Calculated properties

According to SevenNet-l3i5 (machine-learned potential), Ta3NbMn2 in P4/mmm has a modulus of rigidity (Hill average) of 21.57 GPa, a VRH Young's modulus of 62.55 GPa, an elastic constant C11 of 263.3 GPa, an elastic constant C12 of 170.6 GPa, an elastic constant C13 of 189.4 GPa and an elastic constant C33 of 256.1 GPa.
According to EAM (force field), TiCuAl2 in R-3m has a modulus of rigidity (Hill average) of 31.38 GPa, a VRH Young's modulus of 84.01 GPa, an elastic constant C11 of 141.5 GPa, an elastic constant C12 of 71.72 GPa, an elastic constant C13 of 54.11 GPa and an elastic constant C33 of 138.9 GPa.
At the PET-OMat-S+D3(BJ) (machine-learned potential) level, Pt4ZrS5Se5 in Cm (remark: doubtful: it relaxed to a cell whose proportions differ from the given one's by over 8%) shows a modulus of rigidity (Hill average) of 29.68 GPa, a VRH Young's modulus of 74.77 GPa and a Hill-averaged Poisson ratio of 0.260.
At the EAM (force field) level, CoPd2Ni in R3m shows a modulus of rigidity (Hill average) of 57.48 GPa, a VRH Young's modulus of 155.3 GPa, an elastic constant C11 of 266.5 GPa, an elastic constant C12 of 134.4 GPa, an elastic constant C13 of 118.0 GPa and an elastic constant C33 of 287.0 GPa.
According to PET-MAD-S 1.6 (machine-learned potential), BiMg2N in R-3m has a modulus of rigidity (Hill average) of 20.84 GPa, a VRH Young's modulus of 56.62 GPa, an elastic constant C11 of 182.7 GPa, an elastic constant C12 of 63.14 GPa, an elastic constant C13 of 10.63 GPa and an elastic constant C33 of 106.5 GPa.
According to PET-MAD-S 1.6+D3(BJ) (machine-learned potential), ScRbGeBr6 in P312 has a modulus of rigidity (Hill average) of 5.35 GPa, a VRH Young's modulus of 14.25 GPa, an elastic constant C11 of 28.87 GPa, an elastic constant C12 of 15.55 GPa, an elastic constant C13 of 11.23 GPa and an elastic constant C33 of 12.07 GPa.
According to SevenNet-0+D3(BJ) (machine-learned potential), Sc2O2ClBr in Pmm2 has a modulus of rigidity (Hill average) of 21.86 GPa, a VRH Young's modulus of 54.37 GPa and a Hill-averaged Poisson ratio of 0.243.
According to r2SCAN meta-GGA, Sc2AsPO8 in Amm2 has a modulus of rigidity (Hill average) of 56.91 GPa, a VRH Young's modulus of 141.9 GPa, a ΔE_mix vs. Cmcm ScPO4 and Cmcm ScAsO4 of 7.275 meV per atom, a Hill-averaged Poisson ratio of 0.247, a polycrystalline longitudinal sound velocity of 6.815 km/s and a transverse elastic wave velocity in the polycrystal of 3.951 km/s.
At the PET-MAD-S 1.6 (machine-learned potential) level, TiPtAuCu in I-4m2 shows a modulus of rigidity (Hill average) of 53.82 GPa, a VRH Young's modulus of 146.1 GPa, an elastic constant C11 of 206.4 GPa, an elastic constant C12 of 142.8 GPa, an elastic constant C13 of 149.0 GPa and an elastic constant C33 of 255.0 GPa.
According to PET-OMat-S (machine-learned potential), NiIn2 in Fddd has a modulus of rigidity (Hill average) of 27.51 GPa, a VRH Young's modulus of 73.89 GPa, a Hill-averaged Poisson ratio of 0.343, a polycrystalline longitudinal sound velocity of 3.684 km/s, a transverse elastic wave velocity in the polycrystal of 1.801 km/s and a Debye temperature from elastic constants of 226.4 K.
According to PET-OMat-S (machine-learned potential), ZnLaAsN in R3m has a modulus of rigidity (Hill average) of 21.51 GPa, a VRH Young's modulus of 58.22 GPa, an elastic constant C11 of 103.7 GPa, an elastic constant C12 of 75.83 GPa, an elastic constant C13 of 45.66 GPa and an elastic constant C33 of 75.63 GPa.
At the SevenNet-0 (machine-learned potential) level, CoFeVTi in F-43m shows a modulus of rigidity (Hill average) of 29.45 GPa, a VRH Young's modulus of 83.60 GPa, an elastic constant C11 of 203.8 GPa, an elastic constant C12 of 156.7 GPa, an elastic constant C44 of 34.20 GPa and a Hill-averaged Poisson ratio of 0.419.